| crystal | space group | functional | remark | As-site bond distance averaged over the first neighbor shell [Å] |
|---|---|---|---|---|
| As2 Mg1 Si1 | Cm | DFT-r2SCAN | - | 2.386 |
| As3 B1 Ga1 In1 | Cm | DFT-r2SCAN | - | 2.288 |
| ordered Sn0.5Si2.5As4 | Pm | DFT-r2SCAN | doubtful: the result may have an error that comes from the set-up or the analysis | 2.377 |
| As2 B1 In2 N1 | Cm | DFT-r2SCAN | - | 2.211 |
| As3 Sr1 | C2/m | DFT-r2SCAN | - | 2.433 |
| As4 Ba1 Mg2 Sr3 | Cm | DFT-r2SCAN | - | 2.977 |
| As2 O1 Se2 | C2/m | r²SCAN+D3(BJ) | - | 2.410 |
| As2 Hg1 S4 | C2/m | DFT-HSE06 | doubtful: the result may have an error that comes from the set-up or the analysis | 2.625 |
| Al1 As4 B1 In2 | Amm2 | DFT-r2SCAN | doubtful: the result may have an error that comes from the set-up or the analysis | 2.353 |